Computed values

| Compound | Symmetry | System | Method | Remark | Result |
|---|---|---|---|---|---|
| TiMo2RuN4 | P-3m1, #164 | boron on the nitrogen site (next to 3 Mo and 3 Ru), 1 in 16 | PBEsol | - | near-Fermi-level density of states (DOS, window half-width ≈ 0.4 eV) 0.558 states/eV per atom |
| SrSeO3 | P21/m | - | LDA | - | computed band gap E_g 3.7 eV |
| Au4AgGa | P2/m | - | HSE06 | - | atomic volume 17 Å3/atom |
| Cs2TlH3F6 | C2/m | - | PBEsol | - | ρ_calc 3.783 g cm⁻³; average nearest-neighbour interatomic distance 1.587 Å; unit-cell parameter a 7.754 Å; unit cell dimension b 13.43 Å; c lattice constant 5.622 Å; angle between the a and c axes of the conventional cell 118.3 degrees |
| CaMg8Y3 | P3m1, #156 | lanthanum on the yttrium site (next to 3 Ca, 12 Mg and 1 Y), 1 in 9 | PBEsol | - | near-Fermi-level density of states (DOS, window half-width ≈ 0.4 eV) 0.978 states/eV per atom |
| HfNbIn(110) slab | I4mm, #107 | 17.5 Å film | r²SCAN | - | average nearest-neighbour interatomic distance 2.911 Å; film thickness t from the outermost nuclear positions 15.80 Å; separation of the closest pair of atoms 2.820 Å |
| ZrCu6Ga6 | Immm, #71 | manganese on the copper site (site 1 of 2), 16.7% Mn | r²SCAN | - | near-Fermi-level density of states (DOS, window half-width ≈ 0.4 eV) 0.329 states/eV per atom; spin polarization near the Fermi level -18.62 %; total magnetic moment per cell 3.677 Bohr magnetons; highest spin moment of any atom 3.548 Bohr magnetons |
| Sc2NiIn2Sn4(100) slab | Cmmm, #65 | 8.5 Å film | HISS | doubtful: it includes the strain energy of another functional's geometry | specific surface energy 1.0 J m-2 |
| Co3TlInO8 | Cm | - | r²SCAN | - | atomic volume 11 Å3/atom |
| Ca4BiTe2I(100) slab | I4/mmm, #139 | 6.3 Å film | LDA | - | computed minimum direct band gap 1.520 eV |
| Sc3Pt2Au | P4/mmm, #123 | neutral antisite gold on the scandium sublattice (8-fold site), 24-atom cell, from the pure elements | MACE-MPA-0 (machine-learned potential) | - | E_f 1.4 eV |
| InBiS | - | Se substituting for S in a sheet, 1 in 12 | PBEsol | - | E_vac − E_VBM 4.7 eV |
| Hf6Si2P | P31m, #157 | neutral vacant silicon site, 54-atom cell, from the pure elements | HSE06 | doubtful: it includes the strain energy of another functional's geometry | E_f 4.2 eV |
| YWN2 | Pnma, #62 | - | r²SCAN | - | formation enthalpy -1.3 eV/atom |
| Ti2GaC(11-20) slab | R3m, #160 | 7.6 Å film | r²SCAN+SOC | - | WF 2.9 eV |
| FeCo4Pt | P6/mmm, #191 | - | MACE-MPA-0 (machine-learned potential) | - | incompressibility 209 GPa |